First-principles data

hexagonal BN, H interstitial defect (H$_{\mathrm{i}}$), at the measured lattice, charge 0, spin 1/2, about C3v symmetry, nucleus: B with 1 H at 1.37 Å and 3 N at 1.48 Å, 1.37 Å from the atom with the most spin | r2SCAN on HSE06 geometries (remark: this charge is never the stable one) | ¹¹B quadrupolar coupling constant C$_{Q}$ 1.90 MHz | spin-up minus spin-down electron count in the atom's Voronoi cell 0.016 electrons